Computed values

Formula, Symmetry, Case, Theory, Remark, Result
EuRhSi, P4/nmm, -, PBEsol, -, transverse speed of sound in a polycrystal 2.482 km/s; elastic Debye temperature 303.4 K
Sr2Y, R-3m, using the Sr2Ca cell parameters, LDA, -, density of states within about 0.2 eV of the Fermi level 2.434 states/eV per atom; mean Fermi velocity 1.377 10⁵ m/s
NSnZr2, P63/mmc, -, r2SCAN, -, resistivity from phonons at 300 K (in the basal plane) 15.73 μΩ cm; resistivity from phonons at 300 K (along c) 48.17 μΩ cm; electron-phonon coupling constant λ 0.530; electrons' mean free path at 300 K 6.323 nm
Au4PtRh4, I4/mmm, -, PBEsol, -, volume 15.3 Å³/atom
spinel CdGa2O4, Fd-3m, -, PET-MAD-S 1.6 (machine-learned potential), -, volume 11.4 Å³/atom
Te, R-3, external pressure of 0.5 GPa, HSE06, -, lowest optical phonon at the zone centre (negative if imaginary) 61.90 cm⁻¹
Cd5HgSe4Te2, P3m1, -, M06-2X, -, calculated band gap 2.97 eV
CdHgPb2STe3, Pm, -, LDA, -, highest zone-centre vibration of the computed cell 268.5 cm⁻¹
BaSr2Ca2Te5, C2/m, -, HSE06, doubtful: it includes the strain energy of another functional's geometry, energy of mixing from BaCa4Te5 and BaSr4Te5 in the C2/m structure 6.338 meV/atom
Al2Ga2P3Sb, C2, external pressure of 3 GPa, HSE06, -, longest distance from Sb to its first shell of neighbours 2.578 Å; change in volume -3.484 %
AlB2GaP4, Pm, -, r2SCAN, without LO-TO splitting, highest zone-center phonon 720 cm-1
A-type O3Y2, P-3m1, "+2.25% strain along the [1-100] axis, no transverse cell relaxation", PET-MAD-S 1.6 (machine-learned potential), -, "energy relative to the unstrained cell 5.317 meV/atom; uniaxial stress, positive in tension 5.463 GPa"